Calculated properties

rev-vdW-DF2 run on cyclo-C(CC)CHCHC(CH₂)CHCH adsorbed on Ru(0001) finished: shortest bond from adsorbate C to surface Ru = 2.01 Å, longest C-C bond length within the adsorbate = 1.48 Å